DFT results

Formula  System  Theory  Remark  Core-level O 1s binding energy (from the vacuum level of the adsorbate-free surface, calibrated to one measured line) [eV]  Core-level O 1s binding-energy shift (relative to the substrate's own line) [eV]
α-cristobalite SiO2(101) with 4.9 single silanols per nm²  O atom (in a molecule with no bond to the surface; bonded to H and C; donating an H bond to O) of intact adsorbed CF3COOH, coverage 0.61 per nm²  PBEsol ΔSCF on r2SCAN+rVV10 geometries  its lab check passed, but had no case like this  540.07  2.13